First-principles data

the TlBaSb (10-10) surface in P63mc (16.7 Å thick film) was studied in r²SCAN, where its theoretical band gap equals 0.59 eV.
Within r2SCAN+SOC, sulfur substituting for boron (S_B) in NiW2B2 in Immm (1-in-14 replacement) is found to have a density of states within about 0.4 eV of the Fermi level of 0.312 states/eV per atom.
Within N12, the (100) surface of MgLaIrSi2 in I-4m2 (6.2 Å film) is found to have a work function of 3.49 eV.
Ti2BN in Cmcm was studied in SevenNet-l3i5 (machine-learned potential), where its volume equals 10.1 Å³ per atom.